ruthenium cyclo[CH2CHCHCHCHCH] species on Al/Ru-terminated RuAl(110); rev-vdW-DF2 (remark: this method missed its lab check; an adsorbate's ring lies on the surface, and has nearly left its metal); formation energy (against Ru(s), CH4(g) and H2(g)): 5.75 eV
a-InGaZnO (In:Ga:Zn = 3:1:1), O atom (neighbours Zn at 1.94 Å (which has 4 O), Zn at 1.95 Å (5 O), In at 2.08 Å (6 O), In at 2.45 Å (6 O)), defect-free, quenched sample 6, 1 eV broadening, energy scale calibrated to ZnO's measured peak; r2SCAN with half a core hole (remark: not checked against measurements; a learned potential made the glass); peak cross-section of the O K-edge absorption (1st of 4 peaks): 0.86 Mb; peak cross-section of the O K-edge absorption (2nd of 4 peaks): 0.83 Mb; peak cross-section of the O K-edge absorption (3rd of 4 peaks): 0.84 Mb; peak cross-section of the O K-edge absorption (4th of 4 peaks): 0.81 Mb
zinc telluride [F-43m], APB on (112), after sliding sideways from the ideal structure, mean of two inequivalent boundaries; HSE06 on r2SCAN geometries (remark: not checked against measurements); fault energy: 1389 mJ/m²
pristine GaN(10-10), ordered monolayer of the phosphonic acid C8H19O3P (R-PO(OH)2 → RPO3H* + H*, R = octyl, H* on a surface anion), 3.04 molecules per nm², 1 per cell; rev-vdW-DF2 (remark: this kind of calculation missed its lab check; such tilts were far too large; protons moved, so the layer isn't quite the equation's product); tilt of the tails from the surface normal: 59 degrees